formula	symmetry	case	method	result
Cd₂SnGeP₄	I4̄, tetragonal	-	DFT (PBEsol)	volume 23.5 Å³/atom
LaNi₂Al₅	Immm, orthorhombic	zinc-on-nickel substitution, site fraction 1/8	r2SCAN meta-GGA	lattice parameter along the a axis 4.024 Å; unit-cell parameter b 7.063 Å; c 9.657 Å; ⟨dNN⟩ (dopant site, 7-fold coordination) 2.563 Å; change in average atomic volume 0.913 %